{"formula": "Ge2SbGaTe5", "sg": "P3m1", "case": "-3% biaxial strain parallel to (0001)", "xc": "rev-vdW-DF2", "DOS near EF (about ±0.2 eV) [states/eV per atom]": 0.364, "energy relative to the unstrained structure [meV atom⁻¹]": 12.21, "mean in-plane stress (negative in compression) [GPa]": -2.384}
{"formula": "Cu (copper)", "sg": "Fm-3m", "case": "-1% biaxial strain parallel to (001)", "xc": "PBE", "remark": "doubtful: the differences between the cells may be largely numerical noise or rounding", "DOS near EF (about ±0.2 eV) [states/eV per atom]": 0.305}